Calculated properties

compound & space group & theory & result \\
\hline
CaBi2Se4 & R-3m & r2SCAN+rVV10 & Bi quadrupolar coupling magnitude 29.7 MHz; position of the highest-frequency peak in the bismuth NQR spectrum 4.95 MHz \\
orthorhombic ordered Hf0.75Zr0.125Ti0.125 & #38 & r2SCAN meta-GGA & Ti quadrupolar coupling magnitude 9.59 MHz; position of the highest-frequency peak in the titanium NQR spectrum 2.05 MHz \\
Ca2Cu2Si & C2/c & r2SCAN meta-GGA & Cu quadrupolar coupling magnitude 46.8 MHz; position of the highest-frequency peak in the copper NQR spectrum 23.4 MHz; V_zz at the Si nucleus -1.09 ×10²¹ V/m²; η_Q(Si) 0.23 \\
tetragonal Ca2NiPt4Sn3 & #115 & r2SCAN meta-GGA & Ni quadrupolar coupling magnitude 14.1 MHz; position of the highest-frequency peak in the nickel NQR spectrum 7.05 MHz \\
orthorhombic SrLaCuTeS2 & #63 & r2SCAN+rVV10 & La quadrupolar coupling magnitude 37.0 MHz; position of the highest-frequency peak in the lanthanum NQR spectrum 7.72 MHz; V_zz at the Cu nucleus 2.10 ×10²¹ V/m²; η_Q(Cu) 0.71; Cu quadrupolar coupling magnitude 11.2 MHz; position of the highest-frequency peak in the copper NQR spectrum 6.05 MHz \\
La8CoNiRh2 & Cmmm & r2SCAN meta-GGA & Ni quadrupolar coupling magnitude 25.4 MHz; position of the highest-frequency peak in the nickel NQR spectrum 13.4 MHz; V_zz at the Rh nucleus -10.4 ×10²¹ V/m²; η_Q(Rh) 0.37 \\
hexagonal Y3Mg3PdCuGa & #174 & r2SCAN meta-GGA & Cu quadrupolar coupling magnitude 8.89 MHz; position of the highest-frequency peak in the copper NQR spectrum 4.45 MHz; V_zz at the Ga nucleus 2.90 ×10²¹ V/m²; η_Q(Ga) 0.00; Ga quadrupolar coupling magnitude 12.0 MHz; position of the highest-frequency peak in the gallium NQR spectrum 5.99 MHz \\
monoclinic CdC4N2H4Cl2 & #12 & r2SCAN+rVV10 & N quadrupolar coupling magnitude 4.07 MHz; position of the highest-frequency peak in the nitrogen NQR spectrum 3.54 MHz; V_zz at the H nucleus 2.75 ×10²¹ V/m²; η_Q(H) 0.06; H quadrupolar coupling magnitude 0.190 MHz; position of the highest-frequency peak in the hydrogen NQR spectrum 0.145 MHz \\